First-principles data

## bare CoSi2(111), ending in a Si-Co-Si trilayer, ordered monolayer of the phosphonic acid C4H11O3P (R-PO(OH)2 → RPO3H* + ½ H2, R = butyl)
r2SCAN+rVV10 on rev-vdW-DF2 geometries results
remark: this kind of calculation missed its lab check; at one density or more, a packing that reacted further is lower, so the layer may not last; at one density or more, a proton has passed between the heads, so the equation gives their average form; at one density or more, includes a rearrangement of the surface
molecular surface concentration (3.28 or 4.1, whichever has the lower energy per molecule): 3.28 molecules/nm²

## clean Ir(111) single-crystal surface, ordered monolayer of the thiol C6H6S (R-SH → RS* + ½ H2, R = phenyl)
r2SCAN+rVV10 on rev-vdW-DF2 geometries results
remark: this kind of calculation missed its lab check
packing density with the lowest energy per molecule among 3.93, 4.49 and 5.24: 3.93 molecules/nm²

## bare Pd(111), ordered monolayer of the thiol C8H18S (R-SH → RS* + ½ H2, R = octyl)
BEEF-vdW on rev-vdW-DF2 geometries results
remark: this kind of calculation missed its lab check; r2SCAN+rVV10's magnetism here may be an artefact
packing density with the lowest energy per molecule among 3.81, 4.36 and 5.09: 3.81 molecules/nm²

## clean Ru(101̄0) single-crystal surface, ordered monolayer of the thiol C12H26S (R-SH → RS* + ½ H2, R = dodecyl)
r2SCAN+rVV10 on rev-vdW-DF2 geometries results
remark: this kind of calculation missed its lab check
molecular surface concentration (3.49 or 4.36, whichever has the lower energy per molecule): 4.36 molecules/nm²